Calculated properties

- tungsten hafnium tantalum carbide (WHfTaC3) (space group Imm2): PET-OMAD-S (machine-learned potential) G_Hill 138.1 GPa, polycrystalline Young's modulus (Hill) 358.4 GPa, Poisson's ratio (Voigt–Reuss–Hill average) 0.297, longitudinal sound speed in the polycrystalline material 5.745 km/s, polycrystalline shear wave velocity 3.085 km/s, Debye temperature (elastic) 460.5 K
- ordered Mg0.5Zn0.5O (space group Cmmm), ε_biax = +0.75% in the (001) plane: MS1 strain energy 0.763 meV per atom, average of the two in-plane principal stresses (tension taken as positive) 1.333 GPa
- zirconium oxide (Zr2O) (space group P-3m1): RPA@r2SCAN E_f -1.89 eV atom⁻¹
- cesium tungsten bromide (CsWBr6) (space group R-3m): SevenNet-l3i5 (machine-learned potential) (remark: without LO-TO splitting) maximum zone-center phonon frequency (no LO-TO splitting) 211 1/cm